Simulation summary

Task: estimate the r2SCAN+rVV10 result for the reaction 1/2 H2(g) → H(surface) on H-covered W(110) at a coverage of 7.1 H atoms/nm², starting from the clean surface (cell area 0.85 nm²) (remark: this method missed its lab check).
Answer: mean energy of reaction for building up this coverage from zero -0.86 eV and coverage-averaged reaction energy, 4.7 nm⁻² → this coverage -0.84 eV